Computed values

Formula & Case & Functional & Remark & Nuclear quadrupole coupling constant C_Q of ¹⁷O [MHz] \\
\hline
InGaZnO₄ (amorphous, low density, 4.75 g/cm³) & O atom (bonded to 2 In and 1 Ga; 2.50 Å from the defect) at interstitial H (charge -1; as H on metal; nearest metals Ga at 1.7 Å, In at 2.0 Å, In at 2.4 Å, In at 3.2 Å and Ga at 3.4 Å) & HSE06 on r²SCAN geometries & such values missed their lab check; a learned potential made the glass; usually not the lowest form at this charge & -4.10 \\